Simulation summary

a-GaZnO (Ga:Zn = 1:5), Zn atom (bonded to 5 O; 3.85 Å from the defect) at an O vacancy with one H 2.6 Å away (charge -1; as H on metal; the missing O was bonded to 1 Ga and 2 Zn; the metals nearest to the vacant site are Zn at 1.4 Å, Zn at 1.5 Å, Zn at 1.8 Å, Ga at 2.5 Å and Zn at 2.9 Å) / HSE06 on r2SCAN geometries (remark: such values missed their lab check; a learned potential made the glass; it may ionize in a larger cell; metals trap two of the electrons, and in HSE06 such forms are almost never as stable as charge +1; the sign means little, as η is near 1) / C_Q (e²qQ/h) of ⁶⁷Zn 12.3 MHz
a-InGaZnO (In:Ga:Zn = 2:1:3), O atom (bonded to 3 In and 1 Zn; 3.75 Å from the defect) at interstitial H (charge -1; as a hydroxyl; nearest metals Zn at 2.4 Å, Ga at 2.4 Å, In at 2.6 Å, In at 2.8 Å and Zn at 3.0 Å) / LAK on r2SCAN geometries (remark: such values missed their lab check; a learned potential made the glass; metals trap two of the electrons, and in HSE06 such forms are almost never as stable as charge +1) / ¹⁷O C_Q 2.55 MHz
InMe3 adsorbed on bare tetragonal SrTiO3(001), TiO2-ended, coverage 0.83 per nm², reacted: split into InCH3 (on O) and 2 × CH3 (on Ti), 2 In-C bonds opened / RPBE-D3//r2SCAN+rVV10 (remark: not checked against measurements; the real surface's reconstruction is left out) / reactive chemisorption energy, gas-phase reference (negative = exothermic) -1.35 eV
bare (100) face of TiN, C atom (in C5H9O2; bonded to 3 H and C; one of 3 alike) of reacted tBuCOOH (split into C5H9O2 (on Ti) and H (on Ti)), surface concentration Γ = 0.86 nm⁻² / r2SCAN ΔSCF on r2SCAN+rVV10 geometries (remark: not checked against measurements; other products may be lower; the hole is probably overscreened in this small cell; a charge-transfer final state, so the main line may lie higher) / core-level C 1s binding-energy shift (relative to C bonded to 3 H and C in gaseous tBuCOOH, a mean over 3 such atoms, after adding the adsorbate-free surface's work function) -2.08 eV / final-state (screening) part of the C 1s shift (relative to C bonded to 3 H and C in gaseous tBuCOOH, a mean over 3 such atoms, after adding the adsorbate-free surface's work function) -1.23 eV
4H-silicon carbide (space group P6_3mc, no. 186), boron at the silicon position neighboring magnesium at the silicon position, 4H host, C1-symmetric defect of net charge 0 / PBEsol at r2SCAN's lattice (remark: the ground state's spin is unsure) / shortest B–C bond length at the defect 1.663 Å
GaP:S (F-43m, N_S = 7.7×10²⁰ cm⁻³, 3.12% of P sites), neutral dopants arranged periodically, fixed undoped r2SCAN cell, without spin-orbit interaction / LAK on r2SCAN geometries (remark: not checked against measurements; the sampled k-points may miss some valleys) / Fermi energy above the conduction band edge for jellium doping of the pure host to the same electron density 0.211 eV
H3PO4/H3O⁺ pathway for Si–O cleavage of the SiO_xN_y model cluster Si(NH2)3-OSiH3 in water, 3 additional explicit water molecules, 1 M preassociated etchant, alternative associative pathway, not the lowest path found / ωB97M-V/C-PCM//B3LYP-D4 (remark: this method missed its lab check; a structure keeps a stray imaginary mode) / activation free energy at 25 °C (largest rise from the reactants or any earlier minimum) 79.4 kJ mol⁻¹
initially unpassivated cubic TaN(100) with oxygen adsorbed to an areal density of 15.6 atoms/nm², removal of one surface atom as TaO2(g), 0.77 nm^2 surface supercell / RPBE//r2SCAN+rVV10 (remark: not checked against measurements; a rebuilt layer, which a real surface needn't reach; an upper bound; r2SCAN+rVV10's magnetism here may be an artefact; the slab may be too thin; the starting surface has a lower form) / lowest removal energy found among the sites, with any ligands supplied by the surface 5.73 eV
a-InGaZnO4 surface at a coverage of 6.9 OH/nm², band of the Ga-O stretch of OH bonded to Ga (the higher in wavenumber of 2 such; one mode per cell) at the reacting site before the step O-H* + AlMe3 → O-AlMe2* + CH4, supercell cross-section 1.2 nm² / r2SCAN+rVV10 (remark: such values missed their lab check in r2SCAN+rVV10; one small patch, and a learned potential made the glass) / harmonic vibrational wavenumber ν̃ 683 1/cm / harmonic frequency ω of the deuterated analog (D for H) 669 1/cm
gaseous BBr2SiCl3 / ωB97X-D3(BJ) / electric dipole moment 1.04 D
Na/Y co-substituted wurtzite ZnO with cation-site fractions of 16.7% Na and 16.7% Y, zero stress, one Zn32Na8Y8O48 special quasirandom structure (SQS) / r2SCAN+rVV10 / volume per cation site 25.58 Å³ / axial ratio 1.518 / average internal cell parameter u, in units of c 0.4009
free-standing TiO2(110) thin film (rutile, P42/mnm, 6 cation layers), 2×1 lateral cell (38 Å²), no adsorbates, 1 substitutional Si at Ti sites, dopants in cation layer 1 from the surface / r2SCAN+rVV10 (remark: not checked against measurements) / average bond-vector distortion on doping, cation layer 1 counted from the dopant side 0.16 Å / average bond-vector distortion on doping, cation layer 2 counted from the dopant side 0.03 Å / average bond-vector distortion on doping, cation layer 3 counted from the dopant side 0.01 Å / average bond-vector distortion on doping, cation layer 4 counted from the dopant side 0.00 Å / average bond-vector distortion on doping, cation layer 5 counted from the dopant side 0.00 Å / average bond-vector distortion on doping, cation layer 6 counted from the dopant side 0.00 Å
fluorite ceria, rhodium at the cerium position / HSE06 / nearest-neighbour distance d_NN of Rh (neighbour: O), charge +7 1.87 Å / magnitude of the Rh displacement from its lattice site for defect charge +7 0.61 Å / nearest-neighbour distance d_NN of Rh (neighbour: O), charge +6 1.89 Å / magnitude of the Rh displacement from its lattice site for defect charge +6 0.56 Å / nearest-neighbour distance d_NN of Rh (neighbour: O), charge +5 1.92 Å / magnitude of the Rh displacement from its lattice site for defect charge +5 0.48 Å
Mg_5 cluster adsorbed on Mo(110), best structure from the search, no reaction with the substrate / GGA-PBEsol (remark: the same calculation in r2SCAN+rVV10 missed its lab check) / energy gain per atom on clustering of isolated adatoms (positive if clustering is favorable) 0.11 eV / energy per metal atom referenced to the bulk phase of the metal -0.61 eV / E_b = (E_slab + n E_atom − E_cluster/slab)/n 2.32 eV / E_frag (3 + 2 atoms, fragments adsorbed) 0.23 eV
rutile titanium dioxide, aluminum at the titanium position neighboring fluorine at the oxygen position, charge +1, spin 1/2, about C1 symmetry, nucleus: F with 1 Al at 1.92 Å and 2 Ti at 2.16 to 2.21 Å, part of the defect, 2.78 Å from the atom with the most spin / r2SCAN on HSE06 geometries (remark: in a test radical the isotropic part was over 25% off the all-electron value) / ¹⁹F isotropic hyperfine interaction A_iso -8.94 MHz / anisotropic ¹⁹F hyperfine constant b (A∥ = a + 2b) 0.81 MHz
Ga2O3 in the amorphous phase, random atom, free of defects / LAK ΔSCF on r2SCAN geometries (remark: not checked against measurements; a learned potential made the glass) / mean O 1s core-level binding-energy shift over the 5 sites bonded to 4 Ga (relative to the O mean in the defect-free film) -0.05 eV